DFT results

MoRu$_3$ [P3m1], ε = +3% along [0001], all other strain components zero / PBE / density of states within about 0.4 eV of the Fermi level 0.981 states/eV per atom / energy relative to the unstrained cell 20.64 meV/atom / uniaxial stress, positive in tension 15.15 GPa